Calculated properties

Ge7Si3 (space group No. 160), Mn dopant on a Si site (Mn_Si) (site 2 of 3), x_Mn = 11.1% / DFT-PBE / a-axis length: 4.015 angstrom / cell length c: 48.80 angstrom / average distance from the dopant site to its 4 nearest neighbors: 2.439 angstrom / per-atom volume change ΔV/V_0: 0.280 %
In2GaTe2Se (space group No. 156), Si dopant on a Ga site (Si_Ga), 1/4 substitution / DFT (r2SCAN) / a-axis length: 4.304 angstrom / cell length c: 10.26 angstrom / average distance from the dopant site to its 6 nearest neighbors: 2.848 angstrom / per-atom volume change ΔV/V_0: 0.681 %
HfMoN2 (space group No. 187) / DFT-PBE / a-axis length: 3.005 angstrom / cell length c: 5.561 angstrom
Al3P2As (space group No. 44) / DFT-PBEsol / a-axis length: 3.923 angstrom / lattice constant b: 11.76 angstrom / cell length c: 5.540 angstrom / density ρ: 2.830 g/cm3 / mean NN distance: 2.384 angstrom / min. internuclear distance: 2.372 angstrom
Co2NiAl (space group I4/mmm) / DFT-PBE / a-axis length: 3.552 angstrom / cell length c: 7.231 angstrom / density ρ: 7.411 g/cm3 / mean NN distance: 2.511 angstrom / min. internuclear distance: 2.511 angstrom
Na6O2BrCl (space group No. 225), I dopant on a Cl site (I_Cl), 1/4 substitution / DFT (r2SCAN) / a-axis length: 9.040 angstrom / average distance from the dopant site to its 12 nearest neighbors: 3.253 angstrom / per-atom volume change ΔV/V_0: 1.619 %
ZrTiSi4 (space group No. 13) / DFT (r2SCAN) / a-axis length: 4.913 angstrom / lattice constant b: 8.747 angstrom / cell length c: 4.914 angstrom / density ρ: 4.536 g/cm3 / mean NN distance: 2.567 angstrom / β (conventional cell): 119.3 degrees
GaAlPSb (space group P3m1), Pb substituting for Ga, 1 in 9 / DFT-PBE / a-axis length: 4.155 angstrom / cell length c: 6.867 angstrom / average distance from the dopant site to its 4 nearest neighbors: 2.817 angstrom / per-atom volume change ΔV/V_0: 2.266 %